First-principles data

Calculations on mobile holes (h⁺) in anti-Ruddlesden-Popper Sr4Sb2O with HSE06 + spin-orbit coupling yield a thermoelectric power (TEP) at 900 K with doping of 1e+18 per cubic centimetre of 602 μV K⁻¹, a thermoelectric power (TEP) at 900 K with doping of 1e+19 per cubic centimetre of 405 μV K⁻¹, a thermoelectric power (TEP) at 900 K with doping of 1e+20 per cubic centimetre of 216 μV K⁻¹ and a thermoelectric power (TEP) at 900 K with doping of 1e+21 per cubic centimetre of 68 μV K⁻¹. With HSE06 + spin-orbit coupling, we obtain for holes in delafossite CuScO2 (space group R-3m) a thermoelectric power (TEP) at 900 K with doping of 1e+18 per cubic centimetre of 872 μV K⁻¹, a thermoelectric power (TEP) at 900 K with doping of 1e+19 per cubic centimetre of 673 μV K⁻¹, a thermoelectric power (TEP) at 900 K with doping of 1e+20 per cubic centimetre of 475 μV K⁻¹ and a thermoelectric power (TEP) at 900 K with doping of 1e+21 per cubic centimetre of 275 μV K⁻¹. Calculations on mobile holes (h⁺) in beta-BBO (BaB2O4) with HSE06 + spin-orbit coupling (remark: The holes are so heavy that they may hop rather than move in bands, which the calculation assumes) yield a thermoelectric power (TEP) at 900 K with doping of 1e+18 per cubic centimetre of 784 μV K⁻¹, a thermoelectric power (TEP) at 900 K with doping of 1e+19 per cubic centimetre of 586 μV K⁻¹, a thermoelectric power (TEP) at 900 K with doping of 1e+20 per cubic centimetre of 387 μV K⁻¹ and a thermoelectric power (TEP) at 900 K with doping of 1e+21 per cubic centimetre of 186 μV K⁻¹. Calculations on conduction electrons in SrInAs (space group Pnma) with HSE06 + spin-orbit coupling yield a thermoelectric power (TEP) at 900 K with doping of 1e+18 per cubic centimetre of 0 μV K⁻¹, a thermoelectric power (TEP) at 900 K with doping of 1e+19 per cubic centimetre of -1 μV K⁻¹, a thermoelectric power (TEP) at 900 K with doping of 1e+20 per cubic centimetre of -13 μV K⁻¹ and a thermoelectric power (TEP) at 900 K with doping of 1e+21 per cubic centimetre of -59 μV K⁻¹. Calculations on mobile holes (h⁺) in K2LiAlH6 (space group R-3m) with r2SCAN + spin-orbit coupling yield a thermoelectric power (TEP) at 900 K with doping of 1e+18 per cubic centimetre of 722 μV K⁻¹, a thermoelectric power (TEP) at 900 K with doping of 1e+19 per cubic centimetre of 524 μV K⁻¹, a thermoelectric power (TEP) at 900 K with doping of 1e+20 per cubic centimetre of 328 μV K⁻¹ and a thermoelectric power (TEP) at 900 K with doping of 1e+21 per cubic centimetre of 144 μV K⁻¹. With r2SCAN + spin-orbit coupling, we obtain for holes in Li2O2 (space group P-62m) a thermoelectric power (TEP) at 900 K with doping of 1e+18 per cubic centimetre of 818 μV K⁻¹, a thermoelectric power (TEP) at 900 K with doping of 1e+19 per cubic centimetre of 620 μV K⁻¹, a thermoelectric power (TEP) at 900 K with doping of 1e+20 per cubic centimetre of 422 μV K⁻¹ and a thermoelectric power (TEP) at 900 K with doping of 1e+21 per cubic centimetre of 231 μV K⁻¹. Calculations on mobile holes (h⁺) in InTa(PO4)2 (space group C2/m) with r2SCAN + spin-orbit coupling yield a thermoelectric power (TEP) at 900 K with doping of 1e+18 per cubic centimetre of 806 μV K⁻¹, a thermoelectric power (TEP) at 900 K with doping of 1e+19 per cubic centimetre of 608 μV K⁻¹, a thermoelectric power (TEP) at 900 K with doping of 1e+20 per cubic centimetre of 409 μV K⁻¹ and a thermoelectric power (TEP) at 900 K with doping of 1e+21 per cubic centimetre of 207 μV K⁻¹. With HSE06 + spin-orbit coupling, we obtain for mobile holes (h⁺) in LiNb3O8 (space group C2/c) a thermoelectric power (TEP) at 900 K with doping of 1e+18 per cubic centimetre of 818 μV K⁻¹, a thermoelectric power (TEP) at 900 K with doping of 1e+19 per cubic centimetre of 620 μV K⁻¹, a thermoelectric power (TEP) at 900 K with doping of 1e+20 per cubic centimetre of 422 μV K⁻¹ and a thermoelectric power (TEP) at 900 K with doping of 1e+21 per cubic centimetre of 230 μV K⁻¹. Calculations on mobile holes (h⁺) in Zn2SnF6 (space group P-31m) with r2SCAN + spin-orbit coupling yield a thermoelectric power (TEP) at 900 K with doping of 1e+18 per cubic centimetre of 731 μV K⁻¹, a thermoelectric power (TEP) at 900 K with doping of 1e+19 per cubic centimetre of 533 μV K⁻¹, a thermoelectric power (TEP) at 900 K with doping of 1e+20 per cubic centimetre of 337 μV K⁻¹ and a thermoelectric power (TEP) at 900 K with doping of 1e+21 per cubic centimetre of 160 μV K⁻¹. With HSE06 + spin-orbit coupling, we obtain for mobile holes (h⁺) in NbSiAs (space group P4/nmm) a thermoelectric power (TEP) at 900 K with doping of 1e+18 per cubic centimetre of -16 μV K⁻¹, a thermoelectric power (TEP) at 900 K with doping of 1e+19 per cubic centimetre of -15 μV K⁻¹, a thermoelectric power (TEP) at 900 K with doping of 1e+20 per cubic centimetre of -13 μV K⁻¹ and a thermoelectric power (TEP) at 900 K with doping of 1e+21 per cubic centimetre of 10 μV K⁻¹. Calculations on mobile holes (h⁺) in K2CN2 (space group C2/m) with HSE06 + spin-orbit coupling yield a thermoelectric power (TEP) at 900 K with doping of 1e+18 per cubic centimetre of 861 μV K⁻¹, a thermoelectric power (TEP) at 900 K with doping of 1e+19 per cubic centimetre of 662 μV K⁻¹, a thermoelectric power (TEP) at 900 K with doping of 1e+20 per cubic centimetre of 464 μV K⁻¹ and a thermoelectric power (TEP) at 900 K with doping of 1e+21 per cubic centimetre of 267 μV K⁻¹. With HSE06 + spin-orbit coupling, we obtain for conduction electrons in Ag2SiSe3 (space group P2_1/c) a thermoelectric power (TEP) at 900 K with doping of 1e+18 per cubic centimetre of -424 μV K⁻¹, a thermoelectric power (TEP) at 900 K with doping of 1e+19 per cubic centimetre of -234 μV K⁻¹ and a thermoelectric power (TEP) at 900 K with doping of 1e+20 per cubic centimetre of -95 μV K⁻¹. Calculations on mobile holes (h⁺) in K2NaInP2 (space group Ibam) with HSE06 + spin-orbit coupling yield a thermoelectric power (TEP) at 900 K with doping of 1e+18 per cubic centimetre of 756 μV K⁻¹, a thermoelectric power (TEP) at 900 K with doping of 1e+19 per cubic centimetre of 558 μV K⁻¹, a thermoelectric power (TEP) at 900 K with doping of 1e+20 per cubic centimetre of 361 μV K⁻¹ and a thermoelectric power (TEP) at 900 K with doping of 1e+21 per cubic centimetre of 175 μV K⁻¹. Calculations on mobile holes (h⁺) in CuAuAl2O4 (space group P-6m2) with HSE06 + spin-orbit coupling yield a thermoelectric power (TEP) at 900 K with doping of 1e+18 per cubic centimetre of 750 μV K⁻¹, a thermoelectric power (TEP) at 900 K with doping of 1e+19 per cubic centimetre of 552 μV K⁻¹, a thermoelectric power (TEP) at 900 K with doping of 1e+20 per cubic centimetre of 355 μV K⁻¹ and a thermoelectric power (TEP) at 900 K with doping of 1e+21 per cubic centimetre of 169 μV K⁻¹. Calculations on mobile holes (h⁺) in CaAuScSe3 (space group P2_1/m) with r2SCAN + spin-orbit coupling (remark: The undoped crystal's own electrons and holes change the coefficient by 10 μV/K or more up to 10¹⁹ per cm³ at 300 K, up to 10²⁰ at 600 K and up to 10²⁰ at 900 K, and the second set's often at heavier doping and lower temperature too. Those values hang on the gap, and on giving electrons and holes the same relaxation time. r2SCAN usually makes a gap too narrow. HSE06 gives these bands a gap of 0.18 eV) yield a thermoelectric power (TEP) at 900 K with doping of 1e+18 per cubic centimetre of 4 μV K⁻¹, a thermoelectric power (TEP) at 900 K with doping of 1e+19 per cubic centimetre of 10 μV K⁻¹, a thermoelectric power (TEP) at 900 K with doping of 1e+20 per cubic centimetre of 56 μV K⁻¹ and a thermoelectric power (TEP) at 900 K with doping of 1e+21 per cubic centimetre of 26 μV K⁻¹. Calculations on mobile holes (h⁺) in ramsdellite-type TiO2 with r2SCAN + spin-orbit coupling yield a thermoelectric power (TEP) at 900 K with doping of 1e+18 per cubic centimetre of 786 μV K⁻¹, a thermoelectric power (TEP) at 900 K with doping of 1e+19 per cubic centimetre of 588 μV K⁻¹, a thermoelectric power (TEP) at 900 K with doping of 1e+20 per cubic centimetre of 391 μV K⁻¹ and a thermoelectric power (TEP) at 900 K with doping of 1e+21 per cubic centimetre of 204 μV K⁻¹. With r2SCAN + spin-orbit coupling, we obtain for conduction electrons in Bi2Te2O7 (space group C2/m) a thermoelectric power (TEP) at 900 K with doping of 1e+18 per cubic centimetre of -759 μV K⁻¹, a thermoelectric power (TEP) at 900 K with doping of 1e+19 per cubic centimetre of -561 μV K⁻¹, a thermoelectric power (TEP) at 900 K with doping of 1e+20 per cubic centimetre of -364 μV K⁻¹ and a thermoelectric power (TEP) at 900 K with doping of 1e+21 per cubic centimetre of -173 μV K⁻¹. Calculations on mobile holes (h⁺) in SrSnSe2 (space group Cm) with r2SCAN + spin-orbit coupling (remark: The undoped crystal's own electrons and holes change the coefficient by 10 μV/K or more up to 10¹⁸ per cm³ at 600 K and up to 10¹⁹ at 900 K, and the second set's often at heavier doping and lower temperature too. Those values hang on the gap, and on giving electrons and holes the same relaxation time. r2SCAN usually makes a gap too narrow. HSE06 gives these bands a gap of 0.62 eV) yield a thermoelectric power (TEP) at 900 K with doping of 1e+18 per cubic centimetre of 165 μV K⁻¹, a thermoelectric power (TEP) at 900 K with doping of 1e+19 per cubic centimetre of 301 μV K⁻¹ and a thermoelectric power (TEP) at 900 K with doping of 1e+20 per cubic centimetre of 171 μV K⁻¹. With r2SCAN + spin-orbit coupling, we obtain for mobile holes (h⁺) in beta-TeI (remark: The undoped crystal's own electrons and holes change the coefficient by 10 μV/K or more up to 10¹⁸ per cm³ at 600 K and up to 10¹⁹ at 900 K, and the second set's often at heavier doping and lower temperature too. Those values, of which some even have their sign reversed, hang on the gap, and on giving electrons and holes the same relaxation time. r2SCAN usually makes a gap too narrow. HSE06 gives these bands a gap of 1.11 eV) a thermoelectric power (TEP) at 900 K with doping of 1e+18 per cubic centimetre of -227 μV K⁻¹, a thermoelectric power (TEP) at 900 K with doping of 1e+19 per cubic centimetre of 343 μV K⁻¹, a thermoelectric power (TEP) at 900 K with doping of 1e+20 per cubic centimetre of 331 μV K⁻¹ and a thermoelectric power (TEP) at 900 K with doping of 1e+21 per cubic centimetre of 147 μV K⁻¹. Calculations on conduction electrons in Ti2SnO6 (space group P-31m) with HSE06 + spin-orbit coupling yield a thermoelectric power (TEP) at 900 K with doping of 1e+18 per cubic centimetre of -678 μV K⁻¹, a thermoelectric power (TEP) at 900 K with doping of 1e+19 per cubic centimetre of -480 μV K⁻¹, a thermoelectric power (TEP) at 900 K with doping of 1e+20 per cubic centimetre of -286 μV K⁻¹ and a thermoelectric power (TEP) at 900 K with doping of 1e+21 per cubic centimetre of -122 μV K⁻¹. Calculations on conduction electrons in ZnSbF7 (space group Imma) with r2SCAN + spin-orbit coupling yield a thermoelectric power (TEP) at 900 K with doping of 1e+18 per cubic centimetre of -598 μV K⁻¹, a thermoelectric power (TEP) at 900 K with doping of 1e+19 per cubic centimetre of -400 μV K⁻¹, a thermoelectric power (TEP) at 900 K with doping of 1e+20 per cubic centimetre of -210 μV K⁻¹ and a thermoelectric power (TEP) at 900 K with doping of 1e+21 per cubic centimetre of -67 μV K⁻¹. With r2SCAN + spin-orbit coupling, we obtain for conduction electrons in Zn3Ta2O8 (space group C2/c) a thermoelectric power (TEP) at 900 K with doping of 1e+18 per cubic centimetre of -704 μV K⁻¹, a thermoelectric power (TEP) at 900 K with doping of 1e+19 per cubic centimetre of -506 μV K⁻¹, a thermoelectric power (TEP) at 900 K with doping of 1e+20 per cubic centimetre of -314 μV K⁻¹ and a thermoelectric power (TEP) at 900 K with doping of 1e+21 per cubic centimetre of -147 μV K⁻¹. With r2SCAN + spin-orbit coupling, we obtain for holes in ZnO (space group R3m) (remark: The undoped crystal's own electrons and holes change the coefficient by 10 μV/K or more up to 10¹⁸ per cm³ at 900 K, and the second set's often at heavier doping and lower temperature too. Those values hang on the gap, and on giving electrons and holes the same relaxation time. r2SCAN usually makes a gap too narrow. HSE06 gives these bands a gap of 2.47 eV) a thermoelectric power (TEP) at 900 K with doping of 1e+18 per cubic centimetre of 764 μV K⁻¹, a thermoelectric power (TEP) at 900 K with doping of 1e+19 per cubic centimetre of 602 μV K⁻¹, a thermoelectric power (TEP) at 900 K with doping of 1e+20 per cubic centimetre of 405 μV K⁻¹ and a thermoelectric power (TEP) at 900 K with doping of 1e+21 per cubic centimetre of 215 μV K⁻¹. Calculations on conduction electrons in HgSbAs (space group R3m) with r2SCAN + spin-orbit coupling (remark: The undoped crystal's own electrons and holes change the coefficient by 10 μV/K or more up to 10²¹ per cm³ at 300 K, up to 10²¹ at 600 K and up to 10²¹ at 900 K, and the second set's often at heavier doping and lower temperature too. Those values hang on the overlap, and on giving electrons and holes the same relaxation time. r2SCAN can close a real gap. HSE06 gives these bands no gap) yield a thermoelectric power (TEP) at 900 K with doping of 1e+18 per cubic centimetre of -48 μV K⁻¹, a thermoelectric power (TEP) at 900 K with doping of 1e+19 per cubic centimetre of -48 μV K⁻¹, a thermoelectric power (TEP) at 900 K with doping of 1e+20 per cubic centimetre of -49 μV K⁻¹ and a thermoelectric power (TEP) at 900 K with doping of 1e+21 per cubic centimetre of -54 μV K⁻¹.